Calculated properties

Compound  Symmetry  Case  Theory  Remark  Result
HfBa2Te2S2  I4/mmm  600 K  r2SCAN+rVV10  -  median group velocity of heat-carrying phonons along the direction of highest thermal conductivity 1.7 km s⁻¹; median heat-carrier lifetime in the most thermally conductive direction 4.7 ps
CeNa8Si6O18  R-3m  hole carriers  HSE06 + SOC  The holes are so heavy that they may hop rather than move in bands, which the calculation assumes  thermopower S with 1e+18 carriers/cm³ at 900 K 854 μV K⁻¹; thermopower S with 1e+19 carriers/cm³ at 900 K 655 μV K⁻¹; thermopower S with 1e+20 carriers/cm³ at 900 K 457 μV K⁻¹; thermopower S with 1e+21 carriers/cm³ at 900 K 259 μV K⁻¹